Calculated properties

- MgAlSb [R-3]: r2SCAN+rVV10 ρ_calc 3.56 g cm⁻³, decomposition energy ΔE_d (compound minus competing phases) 213 meV per atom, E_coh 2.90 eV/atom, D(E_F) 0.29 per eV per atom